DFT results

HSE06 with spin-orbit coupling where it matters, at 300 K gives Ti3GeO8 (Immm, #71) a conduction-band DOS effective mass from HSE06 of 1.41 m_0.
HSE06 hybrid DFT gives ordered Sr0.8Ca0.2Cl2 (R-3m, #166) a calculated minimum direct band gap of 6.66 eV, a calculated energy gap including spin-orbit interaction of 6.47 eV, a mass density of 2.95 g/cm³ and a signed distance to the hull of all other phases (positive above) of 13 meV/atom.
BEEF-vdW predicts that FeY (R-3m, #166) (compare: elements) has a DFT formation energy E_form (BEEF-vdW) of 0.007 eV per atom and a Bayesian error estimate for the energy of formation (BEEF-vdW) of 0.124 eV per atom.
r2SCAN, without spin-orbit coupling, at 300 K gives delafossite GaCuO2 (R-3m, #166) an electron DOS mass of 0.51 m_0 and a density of states effective mass of holes m_dh of 14.11 m_0.